First-principles data

We ran DFT (PBEsol) on the (100) facet of AlIn2As3 in Imm2 (8.4 Å slab) and found that its valence band maximum below the vacuum level is 5.08 eV.

We ran r2SCAN meta-GGA on a Ga_{Mg} center in ZnMgSe2 in P3m1 (doped with 5.56% gallium) and found that its computed widest band gap in the vicinity of the Fermi level is 2.126 eV and its computed occupied-unoccupied gap is 0.000 eV.

When In3PAs2 in Imm2 is calculated with PET-OMat-S (machine-learned potential), the VRH shear modulus G is 27.68 GPa, the modulus of elasticity (Hill average) is 70.31 GPa, the maximum zone-centre vibrational frequency of the computational cell is 291.6 cm^-1, the polycrystalline Poisson's ratio ν (Hill average) is 0.270, the empirically predicted hardness HV is 4.179 GPa and the polycrystalline longitudinal sound velocity is 4.154 km s⁻¹.

We ran PBE0 on a neutral Mg vacancy in MgCdZn2O4 in P3m1 (32-atom cell) and found that its computed widest band gap in the vicinity of the Fermi level is 1.194 eV, its computed occupied-unoccupied gap is 0.000 eV, its cell spin magnetic moment is 1.999 μB and its largest atomic spin magnetic moment is 0.405 μB.

We ran SevenNet-0 (machine-learned potential) on Bi2In2Ni3 in C2/m and found that its lowest zone-center optical phonon frequency (negative if imaginary) is 45.72 cm^-1.

We ran DFT (PBE) on the (010) surface of TiRuO4 in Cmmm (13.3 Å film) and found that its magnetic moment is 0.22 μB/atom.

We ran r2SCAN meta-GGA on TaRhO4 in I41md and found that its computed Eg^dir is 1.309 eV.

When an As_{P} center in Mn2CsP2 in I4/mmm (1/10 substitution) is calculated with DFT (PBE), the energy of substitution is 0.48 eV.

When ZrHf3S4Se4 in Pm is calculated with DFT (PBE), the harmonic mean of the directional hole effective masses is 0.729 m_0.

We ran revPBE on a sheet of TiSSe and found that its computed occupied-unoccupied gap is 0.000 eV.

We ran r2SCAN+D4 on low-temperature Li3AsO4 and found that its computed widest band gap in the vicinity of the Fermi level is 5.268 eV and its computed occupied-unoccupied gap is 5.268 eV.

When C substituting for N (next to 3 In and 3 Ti) in Ti2InN3 in P-3m1 (1 in 12) is calculated with DFT (PBEsol), the unit-cell edge length a is 3.070 Å, the c is 7.698 Å, the average distance from the dopant site to its 6 nearest neighbors is 2.209 Å and the lattice volume change on a per-atom basis is 0.592 %.

We ran vdW-DF on the (100) facet of SnSi2 in Imma (hydrogen-terminated film, 4.0 Å thick) and found that its E_vac − E_CBM is 3.51 eV.

We ran DFT (PBEsol) on the (001) facet of B1 AgCl (16.3 Å slab) and found that its E_vac − E_CBM is 4.52 eV. In experiments on AgCl (Fm-3m), the electron affinity is 3 eV.

When the (100) surface of Cu2NiSn in Pmn21 (8.5 Å film) is calculated with DFT (PBEsol), the vacuum work function is 4.67 eV.

We ran LAK on a Zn_{Ga} center in Ga2Pt in I4/mmm (25% Zn doping, -0.8% biaxial strain in the (001) plane) and found that its mean density of states in a window of roughly ±0.4 eV centred on EF is 0.351 states/eV per atom.